First-principles data

monoclinic zirconium(IV) oxide, Ge–Hf complex (Ge$_\text{Zr}$–Hf$_\text{Zr}$), charge -1, spin 1/2, about C1 symmetry, nucleus: Zr with 7 O at 2.04 to 2.28 Å, 3.65 Å from the atom with the most spin; DD-PBE0 on HSE06 geometries (remark: this charge is never the stable one); ⁹¹Zr quadrupole coupling constant C$_Q$ -21.5 MHz; spin density integrated over the atom's Voronoi cell 0.011 electrons
ordered Hf$_{0.5}$Zr$_{0.5}$O$_2$ in Pc, Sr–vacancy complex (Sr$_\text{Hf}$–V$_\text{O}$), polar orthorhombic phase, Hf and Zr in alternate (001) planes, charge +1, spin 1/2, on the O site with 2 Hf and 1 Zr at a mean 2.11 Å, about C1 symmetry, nucleus: Zr with 7 O at 2.06 to 2.29 Å, 2.09 Å from the atom with the most spin; DD-PBE0 on HSE06 geometries (remark: this charge is never the stable one); ⁹¹Zr quadrupole coupling constant C$_Q$ 28.5 MHz; spin density integrated over the atom's Voronoi cell -0.014 electrons